First-principles data

When Ag2 Cs3 I1 (P4/mmm, No. 123) is calculated with MACE-MPA-0+D3(BJ) (machine-learned potential), the lowest optical phonon at the zone centre (negative if imaginary) is 29.48 cm⁻¹. We ran MACE-MPA-0+D3(BJ) (machine-learned potential) on C8H6Se2 (P21/c) (on the lattice of C8H6S2) and found that its lowest optical phonon at the zone centre (negative if imaginary) is 34.72 cm⁻¹. We ran MACE-MPA-0 (machine-learned potential) on Hf3 Mg1 N4 (I4/mmm, No. 139) and found that its lowest optical phonon at the zone centre (negative if imaginary) is 98.91 cm⁻¹. We ran EAM (force field) on Ag2 Cu5 (I4/mmm, No. 139) (started as I4/mmm) and found that its lowest optical phonon at the zone centre (negative if imaginary) is 66.57 cm⁻¹. We ran SevenNet-0 (machine-learned potential) on IrRu5 (Cmmm) and found that its lowest optical phonon at the zone centre (negative if imaginary) is -114.9 cm⁻¹. We ran GGA-PBEsol on ordered GeS0.5Se0.5 (P4/mmm, No. 123) and found that its lowest optical phonon at the zone centre (negative if imaginary) is -110.4 cm⁻¹. We ran SevenNet-l3i5 (machine-learned potential) on CeCoNiP2 (P4/nmm) and found that its lowest optical phonon at the zone centre (negative if imaginary) is 66.78 cm⁻¹. When C6H4N2Se (P21/c) (at 3 GPa) is calculated with HSE06+D3(BJ), the lowest optical phonon at the zone centre (negative if imaginary) is 40.01 cm⁻¹. When ordered Sn0.25Ge0.75Se0.75Te0.25 (Amm2, No. 38) is calculated with SevenNet-l3i5 (machine-learned potential), the lowest optical phonon at the zone centre (negative if imaginary) is -56.16 cm⁻¹. We ran MACE-MPA-0 (machine-learned potential) on Cd2As2O7 (P-1) and found that its lowest optical phonon at the zone centre (negative if imaginary) is 21.57 cm⁻¹. When AuBe5-type UNi5 (+3% biaxial strain in the (111) plane) is calculated with PET-OMat-S (machine-learned potential), the lowest optical phonon at the zone centre (negative if imaginary) is 58.38 cm⁻¹. When cubic Mn2FeGa is calculated with PET-OMat-S (machine-learned potential), the lowest optical phonon at the zone centre (negative if imaginary) is 198.8 cm⁻¹. We ran r²SCAN on ordered Al0.5Ga0.5 (R-3m, No. 166) and found that its lowest optical phonon at the zone centre (negative if imaginary) is 101.6 cm⁻¹. When SrPdPb3 (I4mm) is calculated with HSE, the lowest optical phonon at the zone centre (negative if imaginary) is 36.02 cm⁻¹. When Co1 Hf1 Si2 Ta1 (I-4m2, No. 119) is calculated with MACE-MPA-0 (machine-learned potential), the lowest optical phonon at the zone centre (negative if imaginary) is -111.8 cm⁻¹. We ran MACE-MPA-0 (machine-learned potential) on HfFeGe (P63/mmc) and found that its lowest optical phonon at the zone centre (negative if imaginary) is -92.84 cm⁻¹. We ran r²SCAN on Ru1 Se3 Sr1 (Pnma, No. 62) and found that its lowest optical phonon at the zone centre (negative if imaginary) is -108.9 cm⁻¹. We ran MACE-MPA-0 (machine-learned potential) on As5 B2 Ga2 In1 (Imm2, No. 44) and found that its lowest optical phonon at the zone centre (negative if imaginary) is 48.26 cm⁻¹. When NpFe2Si2 (I4/mmm) (+1.5% biaxial strain in the (001) plane) is calculated with GGA-PBEsol, the lowest optical phonon at the zone centre (negative if imaginary) is 99.35 cm⁻¹. When Cr1 Hf1 N6 Zr4 (C2/m, No. 12) is calculated with MACE-MPA-0 (machine-learned potential), the lowest optical phonon at the zone centre (negative if imaginary) is 102.4 cm⁻¹. When ordered CdS0.5Te0.5 (R3m, No. 160) is calculated with GGA-PBEsol, the lowest optical phonon at the zone centre (negative if imaginary) is 33.85 cm⁻¹. When Cu1 Pd2 Sn1 (P4/mmm, No. 123) (at 4 GPa) is calculated with GGA-PBEsol, the lowest optical phonon at the zone centre (negative if imaginary) is 108.4 cm⁻¹. We ran r²SCAN on Hf1 In1 Pd2 (P4/mmm, No. 123) (+1.5% uniaxial strain along [100]) and found that its lowest optical phonon at the zone centre (negative if imaginary) is 82.33 cm⁻¹. When Ga6 Ni1 Sr1 (P4/mmm, No. 123) is calculated with GGA-PBEsol, the lowest optical phonon at the zone centre (negative if imaginary) is 64.82 cm⁻¹.